Calculated properties

formula; case; method; remark; surface segregation energy from a substitutional site in bulk Cu, solute at its most stable site on either fracture surface (negative if bound) [eV]
Pd segregant at the Σ11 (113)[11̄0] STGB in fcc Cu; 0.85 nm² per solute atom; r2SCAN; not checked against measurements; -0.12